Simulation summary

- amorphous InGaZnO4 (cooled at 270 K/ps), Zn atom (bonded to 5 O; 3.45 Å from the defect) at an O vacancy holding one H (charge -1; as H on metal; the missing O was bonded to 2 In and 2 Ga; nearest metals Ga at 1.8 Å, Ga at 2.3 Å, In at 2.5 Å, Zn at 3.4 Å and In at 3.5 Å): r²SCAN (remark: not checked against measurements; a learned potential made the glass; the structure isn't a minimum in HSE06; it may ionize in a larger cell; metals trap two of the electrons, and in HSE06 such forms are almost never as stable as charge +1; includes a lasting rearrangement of the glass; without the cell's charged background, about 0.2 eV higher per unit of positive charge; with the core hole its sign may differ) initial-state Zn 1s core-level binding energy shift relative to the Zn average in the defect-free film -0.20 eV, initial-state Zn 1s core-level binding energy shift relative to the same atom in the defect-free structure -0.09 eV